crystal	system	theory	remark	gallium-71 quadrupolar coupling C_Q [MHz]
low-density non-crystalline InGaZnO₄ (mass density 5.53 g/cm³)	Ga atom (bonded to 4 O; 3.78 Å from the defect) at an O vacancy holding two H (charge +2; as one H on metal and a hydroxyl; the missing O was bonded to 2 In and 1 Zn; nearest metals In at 2.1 Å, In at 2.1 Å, Zn at 2.6 Å, Zn at 3.6 Å and Zn at 3.6 Å)	HSE06 on r2SCAN geometries	such values missed their lab check; a learned potential made the glass	20.7